Calculated properties

Bi3SbS2Te4 (Cm), (010) surface, 8.4 Å film / BLYP / ionization energy 4.25 eV
cubic Li3Sb, (1 1 0) face, d_slab = 11.5 Å / DFT (PBE) / ionization energy 3.95 eV [experiment: Li3Sb (α, Na3As type, P63/mmc): ionisation energy 3.9 eV (photoemissive threshold)]
LiAlO2 (P41212), (0 0 1) face, d_slab = 4.7 Å / HSE06@PBE / ionization energy 7.37 eV
ZrMoTeO8 (P3m1), nanosheet, N = 2 layers / PBE+D3(BJ) (remark: doubtful) / ionization energy 9.05 eV
GeSiO4 (Cmmm), (1 0 0) face, d_slab = 9.2 Å / rSCAN / ionization energy 8.26 eV
Li2NbBiO6 (R-3), (11-20) face, d_slab = 7.8 Å / HSE06@PBE / ionization energy 8.35 eV
In3GaTeSe3 (Cm), nanosheet, N = 2 layers / HSE06@PBE (remark: doubtful) / ionization energy 5.99 eV
PbSnO2 (P4mm), nanosheet, N = 2 layers / rev-vdW-DF2 (remark: doubtful) / ionization energy 3.25 eV
Na3I2Br (P-6m2), (11-20) face, d_slab = 4.3 Å / PBE+D3(BJ) / ionization energy 6.32 eV
HgZnSSe (P3m1), (11-20) face, d_slab = 6.1 Å / DFT (PBEsol) / ionization energy 5.85 eV
InAlSb2 (P3m1), (11-20) face, d_slab = 4.5 Å / SCAN / ionization energy 5.37 eV
Al4PAs2Sb (Cm), (0 1 0) face, d_slab = 6.1 Å / DFT-LDA / ionization energy 5.46 eV
MgZnSe2 (R-3m), (10-10) surface, 5.5 Å film / r2SCAN+rVV10 / ionization energy 5.25 eV
LaSi2TaO8 (I-4m2), (1 0 0) face, d_slab = 3.4 Å / DFT (PBEsol) / ionization energy 6.74 eV
YAlO3, (11-20) film, about 8 Å thick (on the ordered crystal's own axes), with Se for the outermost O / r2SCAN meta-GGA / ionization energy 7.29 eV
zinc-blende GaAs (F-43m), (110) surface, 14.2 Å film / HSE06@PBE / ionization energy 5.26 eV [experiment: ionisation energy 5.56 eV (single crystal, (110) face, cleaved surface, photoelectric yield)]